DFT results

Mn-on-Mo substitutional defect at a C11b MoSi$_{2}$ (112)/[1$\bar{1}$0] symmetric tilt boundary, areal solute density 1.22 atoms/nm²
functional: r²SCAN + Landauer transport
remark: this method missed its lab check on pure metals' clean boundaries; the functionals differ widely on the added resistance; what a magnetic solute adds depends strongly on the functional; the functionals differ on the solute's moment; may not be converged; sensitive to the cell, as the crystal has few channels
Δγ$_{GB}$ (specific resistance change from the clean GB): 3 fΩ m²
specific resistance: 17.8 fΩ m²
electron reflection coefficient R (mean): 69.8 %
specific Landauer conductance (per unit area): 0.03918 ×10¹⁵ S/m²

low-density amorphous InGaZnO$_{4}$ (5.24 g/cm³), O atom (bonded to 3 In and 1 Ga; 3.23 Å from the defect) at an O vacancy (charge 0; the missing O was bonded to 2 Ga and 1 Zn; nearest metals Zn at 1.5 Å, Ga at 1.5 Å, Ga at 2.6 Å, In at 3.3 Å and In at 3.8 Å)
functional: HSE06 on r²SCAN geometries
remark: such values missed their lab check; a learned potential made the glass; includes a lasting rearrangement of the glass
¹⁷O QCC (C_Q): 2.07 MHz

gas-phase reaction CH3OH → CH2OH + H
functional: ωB97M(2)//PBE0-D3(BJ)
remark: not checked against measurements
ΔH_298K of reaction: 401.4 kJ/mol

zinc-blende GeSi in F-43m, N on Ge's site
functional: r2SCAN
Q$_{Bader}$(N), q = 0: -2.24 e
Q$_{Bader}$(N), q = -1: -2.30 e

an extra Ga atom in amorphous Al2O3, charge +3, Fermi level at mid-gap, mean over cells' lowest sites
functional: r2SCAN
remark: not checked against measurements; a learned potential made the glass
formation energy with μ_Ga = E(bulk Ga): 1.62 eV
insertion energy relative to an isolated Ga atom: -1.21 eV

the gas-phase reaction HfH4 + H2S → HfH3(SH) + H2
functional: transition-state theory on ωB97M-V//PBE0-D3(BJ)
remark: not checked against measurements; the reactants first form a complex; the barrier from the reactants' complex may be much higher
log10 of the reaction frequency per molecule (s⁻¹) in 100 Pa of co-reactant at 200 °C: 6.4
log10 of the reaction frequency per molecule (s⁻¹) in 100 Pa of co-reactant at 300 °C: 6.0
log10 of the reaction frequency per molecule (s⁻¹) in 100 Pa of co-reactant at 400 °C: 5.8

dissociation of adsorbed SiH$_{2}$Cl$_{2}$ into adsorbed SiHCl$_{2}$ and H on Co/Si-terminated CoSi(100) with 8.5 preadsorbed Cl atoms per nm², 1.17 nm² surface supercell
functional: optB88-vdW//rev-vdW-DF2
remark: the same calculation in rev-vdW-DF2 missed its lab check on clean surfaces' barriers; the surface itself rearranges; getting through the layer probably has a higher barrier; it binds differently on the clean surface; the top lies below the separated reactants or products
ΔΔE_TS (covered − clean, each vs. gas phase): 1.97 eV

cleavage of the Si–N bond of the silicon nitride cluster model Si(OH)$_{3}$-NHSiH$_{3}$ by H$_{2}$SO$_{4}$ in aqueous solution, associative route in 1 M pre-associated etchant with 3 extra explicit solvent waters
functional: ωB97M-V/SMD//B3LYP-D4
remark: this method missed its lab check; ωB97M-V's Si-N barriers are far below those from measured etch rates
gas-phase electronic term ΔE‡_gas of the Gibbs energy of activation at 25 °C: -108.3 kJ/mol
continuum solvation contribution to ΔG‡ at 25 °C: 59.5 kJ/mol
ZPE contribution to ΔG‡ at 25 °C: 17.4 kJ/mol
thermal enthalpy part of the Gibbs energy barrier at 25 °C: -4.3 kJ/mol
activation entropy term −TΔS‡ at 25 °C: 64.7 kJ/mol